According to rev-vdW-DF2, COOH adsorbed on the Rh(111) surface with 1.9 preadsorbed Cp ligands per nm² (1.57 nm² of surface per periodic cell) (remark: this method missed its lab check on clean surfaces) has a formation energy E_f with respect to gaseous H2O, CH4 and H2 of 1.07 eV.